{"formula": "orthorhombic W₃MoO₁₂", "sg": "No. 65", "case": "applied [001]–[100] shear of +6.75%", "xc": "PET-OMat-S (machine-learned potential)", "strain energy Es [meV atom⁻¹]": 14.24, "τ_shear [GPa]": 4.647}
{"formula": "hexagonal caesium magnesium chloride", "sg": "No. 194", "case": "(0001)-plane biaxial strain: +0.5%", "xc": "PET-OMat-S+D3(BJ) (machine-learned potential)", "strain energy Es [meV atom⁻¹]": 0.170, "mean in-plane stress (negative in compression) [GPa]": 0.190}
{"formula": "zinc-blende InAs", "sg": "F-43m", "case": "-2.4% biaxial strain in the (001) plane", "xc": "DFT-LDA", "strain energy Es [meV atom⁻¹]": 8.029, "mean in-plane stress (negative in compression) [GPa]": -2.021}
{"formula": "tetragonal Hg₄MgSeTe₄", "sg": "No. 82", "case": "ε_[110] = +0.75%, uniaxial", "xc": "DFT-LDA", "strain energy Es [meV atom⁻¹]": 0.164, "σ (uniaxial, tension positive) [GPa]": 0.221}
{"formula": "monoclinic HfPtSe₄", "sg": "No. 10", "case": "(100)-plane biaxial strain: +1%", "xc": "rVV10", "strain energy Es [meV atom⁻¹]": 1.616, "mean in-plane stress (negative in compression) [GPa]": 1.070}
{"formula": "Sc2In2GaN5", "sg": "R3m", "case": "-0.75% biaxial strain in the (0001) plane", "xc": "PET-OMat-S+D3(BJ) (machine-learned potential)", "strain energy Es [meV atom⁻¹]": 1.724, "mean in-plane stress (negative in compression) [GPa]": -3.263}
{"formula": "TiTaW6", "sg": "Pmmm", "case": "+0.8% biaxial strain in the (001) plane", "xc": "EAM (force field)", "strain energy Es [meV atom⁻¹]": 2.773, "mean in-plane stress (negative in compression) [GPa]": 3.406}
{"formula": "Li2GeO3", "sg": "Cmc21", "case": "+1% biaxial strain in the (010) plane, other dimensions held", "xc": "PET-OMat-S+D3(BJ) (machine-learned potential)", "strain energy Es [meV atom⁻¹]": 1.194, "mean in-plane stress (negative in compression) [GPa]": 1.778}
{"formula": "KTaO3", "sg": "Pm-3m", "case": "+0.8% biaxial strain in the (111) plane", "xc": "MACE-MPA-0 (machine-learned potential)", "strain energy Es [meV atom⁻¹]": 1.682, "mean in-plane stress (negative in compression) [GPa]": 2.559}
{"formula": "monoclinic Ta₃WSi₂", "sg": "No. 5", "case": "applied [001]–[010] shear of +1.2%", "xc": "SevenNet-l3i5 (machine-learned potential)", "strain energy Es [meV atom⁻¹]": 0.642, "τ_shear [GPa]": 1.085}
{"formula": "monoclinic Pt₂PdNiSi₄", "sg": "No. 6", "case": "-1.5% (010) biaxial strain, out-of-plane dimension fixed", "xc": "PET-OMat-S (machine-learned potential)", "strain energy Es [meV atom⁻¹]": 7.344, "mean in-plane stress (negative in compression) [GPa]": -5.651}
{"formula": "tetragonal FePt₂Ni", "sg": "No. 123", "case": "ε_[001] = -2.4%, uniaxial", "xc": "EAM (force field)", "strain energy Es [meV atom⁻¹]": 1.003, "σ (uniaxial, tension positive) [GPa]": -0.938}